Computed values

| formula | system | theory | remark | result |
|---|---|---|---|---|
| amorphous InGaZnO4 (cooled at 3 K/ps) | In atom (bonded to 6 O; 2.82 Å from the defect) at interstitial H (charge -1; as a hydroxyl; nearest metals Zn at 2.3 Å, Ga at 2.3 Å, In at 2.5 Å, Ga at 2.8 Å and In at 2.8 Å) | LAK on r2SCAN geometries | such values missed their lab check, which had only other elements; a learned potential made the glass; it may ionize in a larger cell; metals trap two of the electrons, and in HSE06 such forms are almost never as stable as charge +1 | C_Q(¹¹⁵In) 202 MHz |
| methylated a-SiO2 (SiOCH model) with 2.8 Si-CH3 and 1.4 OH per nm² | reaction O-H* + GeH4 → O-GeH3* + H2, cell footprint 1.45 nm², gas pressure set to 10 Pa | transition-state theory on ωB97M-V//r2SCAN+rVV10 | r2SCAN+rVV10 missed its lab check on sticking probabilities; one patch of a glass that a learned potential made; the slab may have a lower form | Arrhenius Ea of the reaction from the adsorbed state at 250 °C 2.10 eV; log10 of the surface reaction rate constant relative to the adsorbed state, k in s⁻¹, T = 250 °C -8.8; common logarithm of the rate coefficient for the reverse process (per second) at 250 °C -11.0; base-10 logarithm of the reactive sticking coefficient, 250 °C -20.5 |
| chlorinated monoclinic HfO2(-111), with 9.2 Cl per nm² | reaction Hf(OCH3)4* → Hf vacancy + Hf(OCH3)4(g) at a top Hf atom (originally bonded to 4 O and 3 Cl), 1.31 nm² cell | ωB97M-V//r2SCAN+rVV10 | not checked against measurements; a state may be metastable; includes the strain of a crowded layer; may include a rearrangement of the surface | etch product desorption energy 3.93 eV |